First-principles data

| Compound | Space group | System | Theory | Remark | Result |
|---|---|---|---|---|---|
| wurtzite ZnO | P63mc | Pd_{Zn} center, charge +1, spin 3/2, about C3v symmetry, nucleus: Zn with 4 O at 1.95 to 2.02 Å, 3.24 Å from the atom with the most spin, mean of 3 alike | DD-PBE0 on HSE06 geometries | the isotropic part lacks core polarization | isotropic ⁶⁷Zn hyperfine coupling a -1.85 MHz; axial ⁶⁷Zn hyperfine coupling b (A∥ = a + 2b) 0.20 MHz |
| Ag | Fm-3m | free-standing 0.71 nm thick (111) film, 3 atomic layers, with 6.9 N atoms/nm² adsorbed in an ordered layer on the top face | PBEsol on rescaled r2SCAN geometries | this method missed its lab check on elements' work functions | work function (mean of the top and bottom faces) 5.33 eV |
| amorphous ternary oxide containing indium and zinc in a mole ratio of 1 to 2 | - | O atom (neighbours Zn at 1.93 Å (which has 5 O), Zn at 1.97 Å (4 O), Zn at 1.98 Å (4 O), Zn at 1.98 Å (4 O)), defect-free, quenched sample 3, 1 eV broadening, energy scale calibrated to ZnO's measured peak | LAK with a full core hole on r2SCAN geometries | such values missed their lab check; a learned potential made the glass | peak energy of the O K-edge absorption (5th of 5 peaks) 544.3 eV |
| splitting of surface-bound CH3CH(CH3)OH into surface-bound CH3C(CH3)OH and one H adatom on Mo(110) with C6H5C2H5 preadsorbed at an areal density of 1.7 nm⁻² | - | 1.75 nm² cell, PhEt: ethylbenzene | harmonic transition-state theory on RPBE//rev-vdW-DF2 | the search may have missed a lower arrangement of the layer; may be too fast, as any rise to the separated fragments isn't counted; the reactant is unbound in this method, so this means little | log10 of the forward rate constant in s⁻¹ (200 °C) 0.8; log10 of the forward rate constant in s⁻¹ (300 °C) 2.9; log10 of the forward rate constant in s⁻¹ (400 °C) 4.4 |
| HfO2 | - | primary knock-on hafnium atom, monoclinic baddeleyite structure, axes a < b < c, β = 99°, bonded to 7 O, 192-atom cell at 0 K, kicked along [0.39 -0.19 -1], 57° from pointing at a bonded neighbour, on a line that passes 1.2 Å from the O atom 3.5 Å ahead, one trajectory after a recoil of 42.8 eV | RPBE on r2SCAN geometries | not checked against measurements | energy stored in the relaxed damage 2.84 eV |
| InP | F-43m | interstitial Cu at the In core of the Lomer edge dislocation, Burgers vector 1/2⟨110⟩, line along ⟨110⟩, glide plane (001), core structure: 5/7 ring, one defect per 16.7 Å of line | r²SCAN | this method missed its lab check in Si; includes the potential of a charged line, which depends on the cell; the crystal between the cell's cores is strongly sheared | binding energy to the dislocation (positive if they attract, charge +1) 0.62 eV |
| the aqueous cleavage of the Ge-O bond of Ge(OH)3-OGe(OH)3 (a cluster model of GeO2) by acid hydrolysis with H3O⁺ | - | no further explicit waters, etchant at 1 mol/L, associative path | B3LYP-D4/C-PCM | this method missed its lab check; with so few waters the barrier may be far off | Gibbs energy rise at 25 °C (between the two points that set ωB97M-V's barrier) 68.2 kJ/mol |
| O solute at the Al Σ5(210)[001] STGB (fcc) | - | interstitial, 5.61 solute atoms per nm² | r²SCAN | the solute changed the boundary's structure | shortest O-Al distance 1.86 Å; expansion normal to the boundary, relative to the clean one 0.18 Å |
| NbSi2 | P6222 | free-standing (10-10) slab, 0.79 nm thick,, 11 atomic layers, both faces Si-terminated and cut 0.66 Å above the next Si layer, 300 K, current along [0001] | r²SCAN | not checked against measurements | ballistic conductance per width (Fermi level shifted by -0.2 eV) 4.56 G₀/nm; ballistic conductance per width (Fermi level shifted by -0.1 eV) 2.78 G₀/nm; ballistic conductance per width (Fermi level shifted by +0.1 eV) 3.47 G₀/nm; ballistic conductance per width (Fermi level shifted by +0.2 eV) 3.40 G₀/nm |
| amorphous In-Ga-Zn oxide (In:Ga:Zn = 1:4:1) | - | Zn atom (bonded to 4 O; 3.50 Å from the defect) at an O vacancy holding one H (charge -1; as H on metal; the missing O was bonded to 1 In and 2 Ga; nearest metals In at 1.8 Å, Ga at 1.8 Å, Ga at 2.4 Å, Ga at 3.2 Å and Ga at 3.3 Å) | HSE06 on r2SCAN geometries | such values missed their lab check; a learned potential made the glass; metals trap two of the electrons, and in HSE06 such forms are almost never as stable as charge +1 | quadrupole coupling C_Q of ⁶⁷Zn 22.7 MHz |
| gas-phase ion-pair formation e⁻ + AlCl2(NMe2) → AlCl2⁻ + NMe2⁺ (rearranged) + e⁻ | - | - | r2SCAN-D4//ωB97X-D3(BJ) | not checked against measurements | thermochemical threshold energy at 0 K 7.59 eV |
| In-Ga-Zn oxide (amorphous, 2:1:3 metal atomic ratio) | - | O atom (bonded to 1 In, 1 Ga and 2 Zn; to 1 Ga and 3 Zn without the defect; 3.75 Å from the defect) at an O vacancy (charge +2; the missing O was bonded to 2 In and 1 Zn; nearest metals Zn at 2.1 Å, In at 2.4 Å, In at 2.8 Å, Zn at 3.1 Å and Zn at 3.1 Å) | LAK on r2SCAN geometries | such values missed their lab check; a learned potential made the glass; includes a lasting rearrangement of the glass | quadrupole coupling C_Q of ¹⁷O -1.09 MHz |
| solid La(C5H4SiMe3)3 (C5H4SiMe3 has SMILES C[Si](C)(C)c1cc[cH-]c1) | - | molecular crystal, space group Pbca, 8 formula units per primitive cell | r2SCAN+rVV10//rev-vdW-DF2 | the same calculation in rev-vdW-DF2 missed its lab check on differences between like compounds | static sublimation energy (no vibrations) 147.1 kJ/mol; sublimation enthalpy at 298 K (estimated as the static energy minus 2RT) 142.1 kJ/mol |
| rocksalt PbSe | Fm-3m | Au_{i} center, with the pure elements as reservoirs | HSE06 | a lower state may be missing; not checked against measurements | formation energy with Fermi level in mid gap 1.32 eV; most stable charge with Fermi level in mid gap 1 e; formation energy with Fermi level at valence band top (charge +1) 0.96 eV |
| 4H-SiC | P63mc | Sc on Si's site next to interstitial C, 4H polytype, charge -2, spin 1/2, on the quasi-cubic site of Si, about Cs symmetry, nucleus: Sc with 5 C at 2.09 to 2.17 Å, part of the defect, 2.09 Å from the atom with the most spin | HSE06 | - | net spin on the atom (in its Voronoi cell) 0.134 electrons; net p spin on the atom (in its PAW sphere) 0.020 electrons; net d spin on the atom (in its PAW sphere) 0.121 electrons |
| the aqueous cleavage of the Si-Br bond of SiH2(SiH3)-Br (a cluster model of silicon after a halogen's etch) by HF | - | 3 further explicit waters, etchant at 1 mol/L, associative path | LC-ωPBE-D3(BJ)/SMD//B3LYP-D4 | this method missed its lab check; rough, as its top isn't a saddle | Gibbs energy barrier at 25 °C (largest rise from the reactants or any minimum reached first) 31.9 kJ/mol; log10 of the Eyring rate per bond in s⁻¹ (25 °C, 1 mol/L of etchant) 7.2 |